Relaxed structures from a DFT study of Ca on Y's site next to Zr on Y's site in Y2O3 (Ia-3)

They can include metastable forms and reference structures, such as a clean host or a free molecule. Learned potentials proposed many of the starting structures, and made any amorphous part.

A periodic cell (CaO96Y62Zr, charge -1, net moment 1 μB), relaxed in DD-r2SCAN (26.7% exact exchange):
160
Lattice="0 -10.5661 -10.5661 10.5661 0 10.5661 -10.5661 -10.5661 0" pbc="T T T"
O -1.62 -11.832 -9.403
O -4.133 -14.251 -9.304
O -6.566 -17.002 -8.968
Y -7.956 -18.477 -7.925
Y -4.947 -15.842 -7.927
Y -2.642 -13.206 -7.926
Y -0.339 -10.574 -7.934
O -6.559 -14.688 -6.886
O -4.023 -11.719 -6.882
O 1.244 -9.395 -6.878
O -6.491 -19.534 -6.608
O -1.163 -12.164 -6.55
O -4.15 -17.388 -6.542
O -8.98 -17.107 -6.436
O -3.684 -14.567 -6.437
O -1.613 -9.294 -6.432
Y -5.286 -13.208 -5.627
Y -0.012 -7.923 -5.623
Y -2.639 -16.188 -5.286
Y -7.925 -15.508 -5.275
Y -2.642 -10.911 -5.284
Y 2.634 -10.215 -5.293
Y -5.218 -18.57 -4.987
Y 0.005 -13.22 -4.953
O -6.877 -17.133 -4.15
O -1.602 -14.582 -4.127
O 1.612 -11.833 -4.148
O -3.682 -9.299 -4.119
O -3.632 -19.872 -4.034
O -1.147 -17.447 -4.01
O -6.439 -14.253 -4.015
O -4.131 -12.168 -4.018
O 1.152 -8.962 -4.014
O -1.163 -6.884 -4.008
O -4.007 -17.024 -3.685
O -9.303 -14.688 -3.679
O 1.269 -14.685 -3.661
O -1.268 -11.718 -3.682
O 4.026 -9.42 -3.704
Y -5.621 -15.864 -2.652
Y 2.646 -13.204 -2.652
Y 2.653 -7.921 -2.655
Y -2.632 -18.488 -2.624
Y -0.338 -15.848 -2.643
Y -7.922 -13.208 -2.628
Y -2.642 -13.213 -2.647
Y -4.94 -10.572 -2.639
Y 0.341 -10.565 -2.645
Y 5.637 -10.567 -2.642
Y -2.646 -7.924 -2.634
Y -0.346 -5.276 -2.633
O -1.251 -19.978 -1.58
O 1.271 -17.008 -1.602
O -4.013 -14.695 -1.61
O -6.543 -11.727 -1.589
O 4.017 -11.72 -1.599
O -1.275 -9.418 -1.598
O 1.263 -6.449 -1.607
O -1.157 -14.247 -1.273
O -9.396 -12.168 -1.273
O 1.156 -12.166 -1.276
O -4.135 -8.966 -1.259
O 4.13 -6.891 -1.275
O -1.169 -3.676 -1.269
O 3.678 -14.579 -1.158
O -3.674 -11.84 -1.168
O 6.885 -11.833 -1.166
O 1.599 -9.301 -1.158
O 6.442 -8.966 -1.246
O -1.605 -6.553 -1.151
O -1.584 -17.115 -1.144
O -6.872 -14.576 -1.143
Y 5.286 -13.208 -0.35
Y 0.007 -18.498 -0.339
Y -5.274 -13.185 -0.313
Y -0.011 -7.933 -0.331
Y 2.638 -16.187 -0.004
Y -2.646 -15.516 -0.009
Y 2.642 -10.911 -0.004
Y -2.659 -10.236 0.004
Y 7.925 -10.222 0.006
Y 2.629 -5.622 0.004
Y -2.644 -4.946 0.007
Y -7.889 -10.905 0.05
Y 0.002 -13.21 0.332
Y 5.279 -7.926 0.346
Y -5.297 -7.93 0.354
Y 0.02 -2.636 0.351
O -1.595 -11.844 1.138
O 1.549 -4.05 1.108
O 1.603 -14.579 1.156
O 3.682 -9.307 1.155
O -3.699 -6.584 1.167
O 6.887 -6.563 1.153
O 1.146 -17.439 1.265
O -4.128 -14.281 1.256
O 4.127 -12.173 1.267
O -6.256 -11.988 1.322
O -6.843 -9.317 1.264
O -1.206 -8.979 1.278
O 9.407 -8.959 1.273
O 1.157 -6.915 1.267
O 1.249 -1.103 1.55
O -1.262 -14.706 1.58
O 1.267 -11.724 1.595
O -4.1 -9.488 1.599
O 6.548 -9.414 1.611
O 4.013 -6.446 1.6
O -1.289 -4.127 1.608
Y 0.337 -15.84 2.644
Y -2.646 -13.23 2.614
Y 2.637 -13.205 2.643
Y -0.346 -10.57 2.64
Y 4.936 -10.567 2.643
Y 2.639 -7.927 2.641
Y 7.921 -7.926 2.643
Y 0.34 -5.275 2.636
Y 5.615 -5.287 2.649
Ca 2.66 -2.624 2.631
Y -2.719 -7.997 2.722
Zr -5.589 -10.493 2.751
O -4.077 -11.784 3.531
O 1.28 -9.425 3.678
O -1.289 -6.468 3.684
O 9.294 -6.435 3.683
O 4.047 -4.161 3.728
O 1.146 -14.236 4.014
O -1.195 -12.168 4
O 4.132 -8.967 4.02
O 6.439 -6.89 4.022
O 1.111 -3.733 4.045
O 3.677 -11.834 4.127
O -1.546 -9.313 4.138
O 1.608 -6.567 4.122
O 6.905 -4.02 4.121
O 3.808 -1.13 4.099
Y 0.005 -7.924 4.939
Y 5.265 -2.652 4.897
Y -2.74 -10.866 5.201
Y 2.641 -10.223 5.286
Y 7.921 -5.626 5.286
Y 2.632 -4.931 5.259
Y -0.022 -13.185 5.623
Y 5.28 -7.923 5.631
O 1.602 -11.834 6.438
O 3.679 -6.551 6.444
O 8.964 -4.014 6.438
O 6.428 -1.596 6.51
O 1.163 -8.966 6.561
O 4.125 -3.668 6.551
O -1.28 -11.703 6.871
O 4.019 -9.413 6.888
O 6.547 -6.439 6.891
Y 0.343 -10.575 7.929
Y 2.643 -7.926 7.926
Y 4.932 -5.276 7.918
Y 7.925 -2.626 7.903
O 6.547 -4.125 8.959
O 4.127 -6.887 9.306
O 1.637 -9.295 9.438

A periodic cell (CaO96Y62Zr), relaxed in r2SCAN:
160
Lattice="0 -10.6089 -10.6089 10.6089 0 10.6089 -10.6089 -10.6089 0" pbc="T T T"
O -1.605 -11.88 -9.45
O -4.14 -14.287 -9.338
O -6.593 -17.08 -9
Y -7.951 -18.567 -7.956
Y -4.955 -15.927 -7.959
Y -2.654 -13.264 -7.958
Y -0.345 -10.61 -7.958
O -6.582 -14.744 -6.916
O -4.034 -11.76 -6.904
O 1.274 -9.451 -6.909
O -6.454 -19.621 -6.585
O -1.158 -12.213 -6.576
O -4.198 -17.469 -6.544
O -9.001 -17.186 -6.465
O -3.693 -14.619 -6.461
O -1.613 -9.331 -6.462
Y 0.003 -7.957 -5.654
Y -5.304 -13.261 -5.649
Y -2.662 -16.263 -5.317
Y -7.951 -15.567 -5.307
Y -2.652 -10.953 -5.308
Y 2.655 -10.266 -5.304
Y -5.3 -18.553 -4.962
Y -0.002 -13.268 -4.961
O -3.699 -19.943 -4.142
O -6.921 -17.184 -4.135
O -1.615 -14.628 -4.129
O 1.606 -11.884 -4.138
O -3.691 -9.332 -4.133
O -1.161 -17.526 -4.011
O -6.459 -14.304 -4.027
O -4.146 -12.211 -4.001
O 1.143 -9.005 -4.023
O -1.157 -6.92 -4.029
O -4.033 -17.073 -3.665
O 1.274 -14.758 -3.695
O -9.331 -14.749 -3.695
O -1.273 -11.76 -3.699
O 4.019 -9.453 -3.692
Y -2.655 -18.565 -2.65
Y -0.347 -15.919 -2.653
Y -7.951 -13.258 -2.653
Y 2.655 -13.269 -2.651
Y 0.344 -10.625 -2.651
Y 5.647 -10.608 -2.654
Y -2.644 -7.951 -2.657
Y 2.649 -7.957 -2.651
Y -0.34 -5.301 -2.65
Y -5.647 -15.91 -2.646
Y -2.63 -13.252 -2.647
Y -4.942 -10.598 -2.645
O -1.272 -20.063 -1.605
O 1.279 -17.076 -1.608
O -4.029 -14.714 -1.602
O -6.549 -11.764 -1.6
O 4.024 -11.769 -1.606
O 1.27 -6.468 -1.603
O -1.346 -9.537 -1.535
O -1.158 -14.304 -1.27
O -9.44 -12.217 -1.275
O 1.156 -12.225 -1.278
O 6.46 -9.003 -1.269
O 4.14 -6.911 -1.271
O -1.155 -3.7 -1.279
O 3.699 -14.649 -1.158
O 6.913 -11.883 -1.16
O 1.581 -9.34 -1.161
O -4.058 -9.037 -1.231
O -1.602 -6.596 -1.165
O -1.609 -17.184 -1.147
O -6.906 -14.63 -1.144
O -3.615 -11.8 -1.086
Y -0.001 -18.568 -0.344
Y 5.306 -13.261 -0.344
Y -5.299 -13.247 -0.335
Y -0.009 -7.965 -0.333
Y 2.653 -16.264 0.004
Y -2.654 -15.562 0.001
Y -7.956 -10.954 0.004
Y 2.644 -10.955 0.002
Y 7.955 -10.265 0
Zr -2.648 -10.24 0.015
Y 2.645 -5.648 0.003
Y -2.665 -4.973 0.008
Y -0.008 -13.251 0.341
Y -5.291 -7.957 0.344
Y 5.301 -7.957 0.344
Y -0.003 -2.657 0.344
O 1.597 -14.636 1.147
O -1.702 -11.819 1.073
O -3.757 -6.562 1.112
O -6.903 -9.341 1.167
O 3.693 -9.336 1.153
O -1.222 -9.105 1.171
O 6.91 -6.574 1.16
O 1.605 -4.034 1.159
O 1.154 -17.522 1.276
O -4.155 -14.305 1.275
O -6.47 -12.226 1.278
O 4.132 -12.216 1.272
O 9.448 -8.997 1.277
O 1.134 -6.935 1.278
O -3.991 -9.608 1.443
O -1.281 -14.723 1.608
O 1.242 -11.771 1.601
O 6.576 -9.448 1.612
O 4.024 -6.461 1.607
O -1.278 -4.144 1.605
O 1.274 -1.158 1.609
Y 0.341 -15.909 2.649
Y -2.677 -13.249 2.649
Y -5.646 -10.623 2.643
Y 2.645 -13.259 2.652
Y -0.371 -10.583 2.654
Y 4.956 -10.61 2.651
Y 2.65 -7.957 2.656
Y 7.954 -7.956 2.65
Ca -2.661 -7.947 2.662
Y 0.328 -5.312 2.668
Y 5.643 -5.305 2.653
Y 2.645 -2.66 2.653
O -4.033 -11.76 3.701
O 1.278 -9.454 3.676
O 9.332 -6.458 3.694
O 4.031 -4.145 3.699
O -1.247 -6.422 3.751
O 1.158 -14.308 4.028
O -1.162 -12.234 3.996
O 4.148 -9 4.032
O 6.462 -6.908 4.034
O 1.159 -3.695 4.034
O 3.691 -11.881 4.142
O 1.628 -6.581 4.141
O 6.915 -4.023 4.139
O 3.696 -1.275 4.141
O -1.557 -9.367 4.174
Y -0.02 -7.95 4.954
Y 5.303 -2.649 4.966
Y -2.643 -10.939 5.301
Y 2.649 -10.259 5.3
Y 7.959 -5.647 5.302
Y 2.652 -4.965 5.304
Y -0.001 -13.26 5.641
Y 5.305 -7.957 5.649
O 1.613 -11.884 6.461
O 3.704 -6.581 6.466
O 9.003 -4.033 6.46
O 1.167 -9.002 6.578
O 4.148 -3.699 6.582
O 6.462 -1.61 6.582
O -1.269 -11.771 6.904
O 4.044 -9.453 6.922
O 6.588 -6.474 6.924
Y 0.347 -10.608 7.952
Y 2.65 -7.959 7.954
Y 4.963 -5.307 7.962
Y 7.958 -2.651 7.957
O 6.58 -4.144 8.996
O 4.164 -6.937 9.332
O 1.613 -9.337 9.452

A periodic cell (CaO96Y62Zr, charge -1, net moment 1 μB), relaxed in r2SCAN:
160
Lattice="0 -10.6089 -10.6089 10.6089 0 10.6089 -10.6089 -10.6089 0" pbc="T T T"
O -1.627 -11.881 -9.443
O -4.152 -14.308 -9.34
O -6.595 -17.069 -9.004
Y -7.987 -18.552 -7.957
Y -4.968 -15.906 -7.959
Y -2.653 -13.259 -7.958
Y -0.339 -10.617 -7.967
O -6.588 -14.75 -6.914
O -4.037 -11.764 -6.91
O 1.253 -9.436 -6.906
O -6.511 -19.615 -6.635
O -4.17 -17.457 -6.569
O -1.165 -12.213 -6.579
O -9.016 -17.179 -6.46
O -3.699 -14.624 -6.461
O -1.619 -9.329 -6.456
Y -5.307 -13.261 -5.649
Y -0.012 -7.955 -5.645
Y -2.649 -16.252 -5.307
Y -7.957 -15.571 -5.296
Y -2.652 -10.954 -5.306
Y 2.645 -10.258 -5.313
Y -5.238 -18.643 -5.005
Y 0.006 -13.274 -4.975
O -6.906 -17.204 -4.168
O 1.62 -11.883 -4.167
O -3.647 -19.951 -4.054
O -1.608 -14.639 -4.146
O -3.697 -9.334 -4.138
O -1.15 -17.518 -4.023
O -6.463 -14.31 -4.03
O -4.149 -12.217 -4.032
O 1.156 -8.998 -4.029
O -1.166 -6.912 -4.022
O -4.022 -17.091 -3.699
O -9.339 -14.75 -3.694
O 1.277 -14.746 -3.676
O -1.275 -11.764 -3.697
O 4.041 -9.46 -3.719
Y -5.643 -15.928 -2.663
Y -0.338 -15.911 -2.653
Y -2.653 -13.266 -2.657
Y 2.657 -13.257 -2.663
Y -4.961 -10.615 -2.65
Y 0.342 -10.607 -2.656
Y 5.66 -10.61 -2.653
Y 2.664 -7.952 -2.665
Y -2.642 -18.563 -2.634
Y -7.955 -13.262 -2.639
Y -2.657 -7.957 -2.645
Y -0.346 -5.298 -2.644
O -1.258 -20.061 -1.587
O 1.279 -17.075 -1.608
O -4.027 -14.757 -1.616
O -6.572 -11.773 -1.597
O 4.031 -11.765 -1.605
O -1.282 -9.459 -1.605
O 1.27 -6.473 -1.613
O -1.16 -14.304 -1.28
O -9.437 -12.218 -1.281
O 1.159 -12.216 -1.284
O -4.153 -9.002 -1.267
O 6.466 -9.002 -1.254
O 4.149 -6.919 -1.282
O -1.172 -3.692 -1.276
O 3.693 -14.637 -1.161
O -3.689 -11.89 -1.17
O 6.913 -11.883 -1.169
O 1.605 -9.337 -1.16
O -1.611 -6.582 -1.153
O -1.59 -17.186 -1.146
O -6.901 -14.633 -1.146
Y 5.307 -13.262 -0.351
Y 0.007 -18.573 -0.34
Y -5.296 -13.24 -0.315
Y -0.012 -7.965 -0.331
Y 2.649 -16.252 -0.004
Y -2.657 -15.579 -0.008
Y 2.653 -10.954 -0.004
Y -7.924 -10.949 0.048
Y -2.669 -10.278 0.004
Y 7.957 -10.264 0.006
Y 2.639 -5.643 0.005
Y -2.656 -4.968 0.008
Y 0.002 -13.263 0.333
Y 5.301 -7.957 0.347
Y -5.318 -7.961 0.354
Y 0.019 -2.648 0.351
O -1.602 -11.894 1.141
O 1.556 -4.064 1.113
O 1.61 -14.636 1.159
O 3.697 -9.342 1.158
O -3.715 -6.613 1.17
O 6.915 -6.591 1.156
O 1.149 -17.51 1.273
O -4.147 -14.337 1.264
O 4.146 -12.222 1.274
O -6.285 -12.042 1.327
O -6.874 -9.353 1.262
O -1.209 -9.016 1.285
O 9.448 -8.995 1.28
O 1.159 -6.943 1.275
O -1.27 -14.767 1.588
O 1.275 -11.769 1.601
O -4.115 -9.529 1.605
O 6.577 -9.453 1.618
O 4.027 -6.469 1.606
O -1.296 -4.146 1.614
O 1.257 -1.108 1.557
Y -2.656 -13.282 2.625
Y 0.339 -5.297 2.648
Ca 2.669 -2.637 2.641
Y 0.338 -15.904 2.655
Y 2.648 -13.259 2.654
Y -0.346 -10.613 2.65
Y 4.957 -10.61 2.654
Y -2.732 -8.031 2.735
Y 2.65 -7.959 2.652
Y 7.954 -7.958 2.654
Y 5.637 -5.308 2.66
Zr -5.618 -10.54 2.756
O -4.092 -11.825 3.548
O 1.287 -9.465 3.692
O -1.296 -6.492 3.701
O 9.33 -6.459 3.698
O 4.06 -4.177 3.742
O 1.149 -14.294 4.029
O -1.197 -12.218 4.015
O 4.151 -9.003 4.034
O 6.463 -6.917 4.036
O 3.692 -11.883 4.146
O 1.615 -6.595 4.141
O 6.933 -4.033 4.14
O 1.116 -3.747 4.058
O 3.818 -1.142 4.116
O -1.551 -9.35 4.157
Y 5.286 -2.662 4.918
Y 0.006 -7.956 4.96
Y -2.749 -10.91 5.223
Y 2.652 -10.265 5.307
Y 7.954 -5.648 5.307
Y 2.643 -4.951 5.281
Y -0.022 -13.239 5.645
Y 5.302 -7.955 5.653
O 1.609 -11.884 6.462
O 3.694 -6.579 6.468
O 9.001 -4.028 6.462
O 6.453 -1.602 6.539
O 1.165 -9.003 6.589
O 4.145 -3.682 6.58
O -1.287 -11.748 6.899
O 4.033 -9.453 6.916
O 6.576 -6.463 6.918
Y 4.953 -5.298 7.95
Y 7.958 -2.637 7.936
Y 0.343 -10.618 7.96
Y 2.654 -7.959 7.958
O 6.576 -4.144 8.996
O 4.146 -6.914 9.341
O 1.643 -9.331 9.477

A periodic cell (CaO96Y62Zr, charge +1, net moment 1 μB), relaxed in HSEsol:
160
Lattice="0 -10.511 -10.511 10.511 0 10.511 -10.511 -10.511 0" pbc="T T T"
O -1.59 -11.784 -9.361
O -4.095 -14.166 -9.247
O -6.527 -16.921 -8.923
Y -7.882 -18.392 -7.885
Y -4.911 -15.777 -7.884
Y -2.636 -13.136 -7.876
Y -0.343 -10.51 -7.883
O -6.52 -14.605 -6.846
O -3.998 -11.655 -6.838
O 1.263 -9.361 -6.845
O -6.39 -19.43 -6.525
O -4.124 -17.294 -6.464
O -1.153 -12.1 -6.516
O -8.92 -17.026 -6.411
O -3.673 -14.478 -6.393
O -1.596 -9.247 -6.408
Y -5.265 -13.129 -5.591
Y 0.002 -7.882 -5.604
Y -7.881 -15.423 -5.258
Y -2.629 -10.849 -5.257
Y 2.628 -10.165 -5.255
Y -2.73 -16.059 -5.172
Y -5.263 -18.389 -4.908
Y -0.002 -13.131 -4.913
O -3.666 -19.759 -4.105
O -1.17 -17.334 -4.057
O -6.854 -17.023 -4.09
O -1.607 -14.478 -4.075
O 1.589 -11.768 -4.099
O -3.662 -9.245 -4.09
O -6.404 -14.173 -3.986
O -4.105 -12.093 -3.959
O 1.138 -8.922 -3.986
O -1.15 -6.854 -3.991
O -9.247 -14.611 -3.66
O 1.256 -14.61 -3.669
O -1.258 -11.645 -3.668
O 3.986 -9.36 -3.66
O -4.012 -16.92 -3.604
Y -2.636 -18.411 -2.623
Y -5.613 -15.756 -2.606
Y -0.342 -15.759 -2.632
Y -7.877 -13.139 -2.625
Y -2.602 -13.109 -2.607
Y 2.63 -13.14 -2.625
Y -4.896 -10.498 -2.617
Y 0.345 -10.522 -2.626
Y 5.595 -10.516 -2.629
Y -2.62 -7.876 -2.636
Y 2.62 -7.884 -2.626
Y -0.341 -5.253 -2.624
O -1.261 -19.875 -1.596
O 1.265 -16.921 -1.603
O -3.991 -14.57 -1.591
O -6.491 -11.657 -1.583
O 3.988 -11.662 -1.589
O 1.257 -6.411 -1.582
O -1.332 -9.445 -1.511
O -1.143 -14.177 -1.259
O -9.354 -12.108 -1.254
O 1.149 -12.108 -1.265
O 6.408 -8.919 -1.261
O 4.096 -6.847 -1.251
O -1.589 -17.026 -1.173
O 3.666 -14.513 -1.154
O 6.845 -11.774 -1.151
O -4.015 -8.956 -1.213
O -1.588 -6.536 -1.155
O -1.153 -3.672 -1.249
O -6.84 -14.495 -1.129
O -3.583 -11.684 -1.071
O 1.563 -9.252 -1.148
Y -0.001 -18.396 -0.346
Y -5.247 -13.122 -0.332
Y 5.256 -13.141 -0.34
Y -0.011 -7.889 -0.329
Y 2.625 -16.111 0.002
Y -2.63 -15.42 -0.005
Y 2.619 -10.857 0.001
Y -7.878 -10.85 0.005
Y 7.88 -10.172 0.002
Zr -2.621 -10.14 0.009
Y 2.633 -5.606 -0.007
Y -2.645 -4.936 0.009
Y -0.006 -13.13 0.338
Y -5.247 -7.881 0.34
Y 5.253 -7.886 0.347
Y -0.002 -2.622 0.338
O 1.582 -14.5 1.138
O -1.681 -11.704 1.064
O -3.713 -6.513 1.127
O 6.844 -6.515 1.145
O 1.603 -3.984 1.144
O -6.834 -9.25 1.156
O 3.648 -9.246 1.156
O -1.219 -9.014 1.172
O 1.145 -17.356 1.257
O -4.112 -14.177 1.258
O -6.405 -12.102 1.265
O 4.093 -12.099 1.26
O 9.357 -8.922 1.258
O 1.135 -6.86 1.267
O -3.956 -9.511 1.435
O -1.27 -14.585 1.586
O 1.23 -11.662 1.586
O 6.512 -9.361 1.59
O 3.98 -6.412 1.604
O -1.263 -4.145 1.624
O 1.264 -1.148 1.59
Y 0.338 -15.761 2.624
Y -2.653 -13.129 2.62
Y 2.621 -13.141 2.626
Y -5.594 -10.521 2.621
Y -0.367 -10.496 2.622
Y 4.909 -10.513 2.624
Ca -2.697 -7.949 2.63
Y 2.624 -7.896 2.629
Y 7.883 -7.883 2.625
Y 5.595 -5.257 2.628
Y 0.415 -5.199 2.593
Y 2.642 -2.609 2.632
O -3.994 -11.651 3.669
O 1.27 -9.378 3.663
O 9.246 -6.402 3.661
O -1.276 -6.247 3.708
O 3.989 -4.109 3.667
O 1.149 -14.177 3.991
O -1.155 -12.111 3.961
O 4.1 -8.917 3.997
O 6.406 -6.845 3.995
O 1.17 -3.644 3.993
O 3.661 -11.771 4.101
O -1.537 -9.261 4.138
O 1.501 -6.517 4.114
O 6.849 -3.987 4.096
O 3.672 -1.256 4.103
Y 5.258 -2.627 4.918
Y 0.02 -7.968 4.961
Y -2.622 -10.85 5.256
Y 2.646 -10.186 5.259
Y 7.886 -5.596 5.252
Y 2.623 -4.907 5.264
Y -0.001 -13.142 5.592
Y 5.258 -7.882 5.597
O 1.597 -11.776 6.413
O 3.655 -6.524 6.395
O 8.921 -3.997 6.408
O 1.152 -8.933 6.522
O 4.099 -3.67 6.514
O 6.407 -1.596 6.52
O -1.258 -11.667 6.842
O 4.005 -9.365 6.858
O 6.521 -6.417 6.856
Y 0.342 -10.531 7.895
Y 2.637 -7.886 7.893
Y 4.914 -5.255 7.884
Y 7.882 -2.633 7.888
O 6.516 -4.111 8.919
O 4.122 -6.87 9.241
O 1.593 -9.253 9.359

A periodic cell (CaO96Y62Zr), relaxed in HSEsol:
160
Lattice="0 -10.511 -10.511 10.511 0 10.511 -10.511 -10.511 0" pbc="T T T"
O -1.589 -11.769 -9.36
O -4.099 -14.157 -9.253
O -6.53 -16.926 -8.919
Y -7.878 -18.396 -7.882
Y -4.908 -15.779 -7.886
Y -2.629 -13.141 -7.884
Y -0.345 -10.512 -7.884
O -6.521 -14.604 -6.85
O -3.997 -11.654 -6.839
O 1.261 -9.361 -6.843
O -6.397 -19.442 -6.523
O -4.158 -17.305 -6.482
O -1.15 -12.099 -6.514
O -8.92 -17.026 -6.408
O -3.66 -14.485 -6.404
O -1.596 -9.246 -6.404
Y -5.255 -13.139 -5.599
Y 0.003 -7.884 -5.604
Y -2.638 -16.115 -5.267
Y -7.878 -15.421 -5.258
Y -2.627 -10.854 -5.259
Y 2.63 -10.169 -5.255
Y -5.251 -18.382 -4.914
Y -0.002 -13.145 -4.913
O -3.667 -19.76 -4.101
O -6.856 -17.024 -4.093
O -1.598 -14.494 -4.088
O 1.589 -11.773 -4.097
O -3.658 -9.246 -4.092
O -1.153 -17.363 -3.975
O -6.402 -14.173 -3.99
O -4.105 -12.096 -3.964
O 1.136 -8.924 -3.987
O -1.149 -6.855 -3.992
O -9.246 -14.61 -3.663
O 1.261 -14.619 -3.663
O -1.26 -11.654 -3.667
O 3.983 -9.363 -3.659
O -3.997 -16.918 -3.633
Y -2.63 -18.394 -2.626
Y -5.597 -15.763 -2.621
Y -0.347 -15.772 -2.628
Y -7.877 -13.135 -2.629
Y -2.606 -13.13 -2.622
Y 2.63 -13.146 -2.626
Y -4.894 -10.5 -2.62
Y 0.343 -10.527 -2.627
Y 5.597 -10.51 -2.629
Y -2.619 -7.878 -2.633
Y 2.625 -7.883 -2.627
Y -0.339 -5.252 -2.626
O -1.259 -19.876 -1.588
O 1.267 -16.921 -1.591
O -3.992 -14.576 -1.586
O -6.488 -11.657 -1.584
O 3.987 -11.663 -1.59
O 1.257 -6.411 -1.586
O -1.332 -9.446 -1.52
O -1.15 -14.174 -1.257
O -9.35 -12.102 -1.263
O 1.148 -12.111 -1.265
O 6.403 -8.922 -1.257
O 4.099 -6.845 -1.258
O -1.147 -3.668 -1.266
O 6.847 -11.772 -1.152
O 1.565 -9.254 -1.152
O -4.015 -8.957 -1.217
O -1.585 -6.534 -1.157
O -1.592 -17.025 -1.139
O -6.84 -14.495 -1.136
O 3.666 -14.514 -1.15
O -3.583 -11.69 -1.078
Y 0 -18.396 -0.343
Y -5.25 -13.124 -0.334
Y 5.257 -13.139 -0.343
Y -0.009 -7.891 -0.332
Y 2.628 -16.116 0.004
Y -2.63 -15.417 0.001
Y -7.883 -10.855 0.004
Y 2.62 -10.856 0.002
Y 7.882 -10.168 0
Zr -2.624 -10.142 0.014
Y 2.621 -5.598 0.003
Y -2.64 -4.924 0.008
Y -0.008 -13.129 0.339
Y -5.243 -7.884 0.344
Y 5.252 -7.884 0.343
Y -0.003 -2.632 0.343
O 1.581 -14.501 1.139
O -1.685 -11.709 1.064
O 3.66 -9.251 1.145
O -3.724 -6.499 1.103
O -6.838 -9.255 1.159
O -1.214 -9.023 1.157
O 6.845 -6.513 1.152
O 1.588 -3.997 1.151
O 1.146 -17.358 1.264
O -4.114 -14.175 1.262
O -6.413 -12.111 1.265
O 4.091 -12.101 1.259
O 9.358 -8.916 1.265
O 1.127 -6.869 1.264
O -3.957 -9.516 1.428
O -1.269 -14.585 1.592
O 1.23 -11.664 1.584
O 6.515 -9.358 1.595
O 3.988 -6.404 1.591
O -1.265 -4.103 1.588
O 1.262 -1.15 1.592
Y 0.34 -15.762 2.625
Y -2.653 -13.126 2.623
Y 2.62 -13.136 2.628
Y -5.596 -10.525 2.619
Y -0.37 -10.485 2.628
Y 4.908 -10.512 2.626
Ca -2.637 -7.874 2.637
Y 2.625 -7.883 2.631
Y 7.881 -7.883 2.626
Y 0.328 -5.263 2.643
Y 5.593 -5.256 2.628
Y 2.621 -2.635 2.629
O 1.265 -9.364 3.644
O -3.997 -11.654 3.669
O -1.234 -6.364 3.718
O 9.247 -6.401 3.662
O 3.995 -4.104 3.667
O 1.15 -14.178 3.991
O -1.154 -12.119 3.959
O 4.107 -8.919 3.995
O 6.405 -6.843 3.998
O 1.151 -3.663 3.998
O 3.659 -11.77 4.101
O -1.541 -9.282 4.133
O 1.612 -6.519 4.1
O 6.849 -3.987 4.098
O 3.664 -1.263 4.101
Y -0.02 -7.876 4.906
Y 5.254 -2.625 4.918
Y -2.618 -10.841 5.252
Y 2.624 -10.162 5.251
Y 7.885 -5.596 5.253
Y 2.628 -4.916 5.255
Y 0 -13.138 5.591
Y 5.256 -7.883 5.599
O 1.597 -11.773 6.404
O 3.671 -6.519 6.409
O 8.922 -3.997 6.403
O 1.159 -8.92 6.516
O 4.107 -3.667 6.52
O 6.405 -1.594 6.521
O -1.256 -11.665 6.839
O 4.008 -9.364 6.856
O 6.526 -6.417 6.858
Y 0.346 -10.51 7.879
Y 2.625 -7.886 7.88
Y 4.915 -5.258 7.889
Y 7.884 -2.627 7.883
O 6.518 -4.103 8.915
O 4.123 -6.871 9.247
O 1.596 -9.251 9.362
